Calculated properties

Rb2RuCl5Br in I4mm, (100) surface plane, 14.1 Å thick layer; PBEsol; net magnetic moment μ 0.2 μB per atom
γ-sodium molybdate, vanadium replacing Mo, 1 of 4 replaced; PBEsol; substitutional energy 1.1 eV